Simulation summary

As2 O6 Pb1 in P-31m, (10-12) facet | DFT-r2SCAN | γ$_{surf}$ 0.58 J m-2
Ge2 Pb1 Te3 in Cmc2$_1$ | r2SCAN+rVV10 | calculated band-gap energy 0.73 eV
Hf1 Li2 N4 W1 in Pc | DD-r2SCANH with spin-orbit coupling | calculated band-gap energy 3.13 eV
C2 In2 Nb3 Zr1 in P3m1, (01-11) facet | DFT-r2SCAN | γ$_{surf}$ 1.94 J m-2